Calculated properties

Y3RuCu2 (space group P4/mmm) was studied in r²SCAN, where its net moment equals 0.0 μB/atom. The (10-11) surface of Ba3MgRe2O9 (space group P-3m1) was studied in r²SCAN (remark: may be polar), where its surface energy equals 1.2 J/m2.